DFT results

β-gallium(III) oxide [C2/m], complex of oxygen-site nitrogen and oxygen-site nitrogen (NO–NO), charge 0, at a 3-fold site of O, C2h symmetry, atom: one of the defect's two N, with 1 N and 3 Ga as neighbours by r²SCAN => maximum eigenvalue of the atom's 3×3 on-site Hessian block (all other atoms frozen) 23.0 eV/Å², self-force constant along the middle principal axis with the rest of the lattice frozen 22.8 eV/Å², on-site IFC (softest axis, other atoms fixed) 20.1 eV/Å²
Ba3Al2Ge2 [Immm], r2SCAN structure, axes a < b < c by r2SCAN + Boltzmann transport with a constant mean free path (remark: this method missed its lab check; so anisotropic that a polycrystal's value can lie far from the mean) => effective carrier density derived from the magnitude of the averaged Hall coefficient at 295 K 1.72 ×10²² cm⁻³, Hall mobility at 295 K divided by the mean free path in nm 0.808 cm²/Vs
B–H bond scission in adsorbed BH to give adatoms on fluorine-precovered Mo(110) (10.7 F atoms/nm²), cell cross-section 1.12 nm^2 by optB88-vdW//rev-vdW-DF2 (remark: the same calculation in rev-vdW-DF2 missed its lab check on clean surfaces' barriers; the layer rearranges into a higher form than its reference, and a lower one may exist; the layer has a lower arrangement that the search missed; the barrier may be too high, as the path starts above the reactants' lowest state) => barrier height from the adsorbed reactant to the transition state 0.78 eV
InGaZnO4 (IGZO) [P2/m], indium-site tungsten (WIn), Ga and Zn ordered in rows, charge +3, on the In site with 6 O at 2.15 to 2.21 Å, atom: In with 7 O at 2.09 to 2.55 Å, 3.4 Å from the defect by PBEsol ΔSCF on r2SCAN geometries (remark: such values missed their lab check, which had only other elements) => In 3d core-level shift relative to the same site in the perfect crystal 1.15 eV, In 3d core-level binding energy shift relative to the average over In sites in the perfect crystal 1.12 eV